Task: estimate the r2SCAN+rVV10 result for a surface Co atom (bonded to 9 Co, and to O of the adsorbate; 0.1 Å above the adsorbate-free surface's top heavy atom; one of 2 alike) beside intact adsorbed acetylacetone (enol) on bare Co(0001) slab (coverage 1.19 per nm²).
Answer: shortest bond length Co-Co 2.42 Å, longest bond length Co-Co 2.54 Å and bond length Co-O (to the adsorbate) 2.12 Å